orthorhombic Rb2MgSiS4 (F222) by r2SCAN+rVV10 => formation energy from the elements -1.38 eV/atom
SrGe2 (Pnma) by DFT-r2SCAN => formation energy from the elements -0.56 eV/atom
tetragonal Fe4BeB (I422) by DFT-r2SCAN => formation energy from the elements -0.17 eV/atom
Rb2K5Br7 (Immm) by DFT-r2SCAN => formation energy from the elements -1.96 eV/atom
tetragonal EuCuTeF (P4/nmm) by DFT-r2SCAN => formation energy from the elements -2.06 eV/atom
triclinic OsSi4As4 (P1) by DFT-r2SCAN => formation energy from the elements -0.20 eV/atom
tetragonal SnNF (P4/nmm) by DFT-r2SCAN => formation energy from the elements -0.99 eV/atom
palmierite-type Ba3V2O8 by r2SCAN+U => formation energy from the elements -3.08 eV/atom
FeTaV2O8 (Cmmm) by r2SCAN+U => formation energy from the elements -2.50 eV/atom
GaAs by r2SCAN+rVV10 => formation energy from the elements -0.44 eV/atom [lab value: formation enthalpy -17 kcal/mol (298 K)]
chalcopyrite CuGaSe2 by DFT-HSE06 => formation energy from the elements -0.64 eV/atom [lab value: formation enthalpy -316.6 kJ/mol]
tetragonal CaCuN (I4/mmm) by DFT-PBE => formation energy from the elements -0.53 eV/atom
orthorhombic Mg2Cd3Pb4 (Cmme) by DFT-r2SCAN => formation energy from the elements -0.02 eV/atom
trigonal ThFe2Br (P-3m1) by r2SCAN+rVV10 => formation energy from the elements -0.58 eV/atom
trigonal KFeMo2O8 (P-3m1) by r2SCAN+U => formation energy from the elements -1.98 eV/atom
orthorhombic RbYCdO3 (Cmcm) by r2SCAN+rVV10 => formation energy from the elements -2.28 eV/atom
orthorhombic LaCuSnS3 (Cmcm) by DFT-r2SCAN => formation energy from the elements -1.24 eV/atom
tetragonal GdRuSi (P4/nmm) by DFT-r2SCAN => formation energy from the elements -0.85 eV/atom
NaAlTe2 (I-42d) by r2SCAN+rVV10 => formation energy from the elements -0.80 eV/atom
rhombohedral NaTa(BO3)2 (R-3) by DFT-r2SCAN => formation energy from the elements -2.74 eV/atom
EuAg5 (P6/mmm) by DFT-PBE => formation energy from the elements -0.19 eV/atom
tetragonal Ta2OsIrSb2 (I-42d) by DFT-PBE => formation energy from the elements -0.23 eV/atom
orthorhombic U3B2N3 (Cmmm) by DFT-r2SCAN => formation energy from the elements -1.27 eV/atom
monoclinic Sr3Fe3W2O12 (C2) by r2SCAN+U => formation energy from the elements -2.42 eV/atom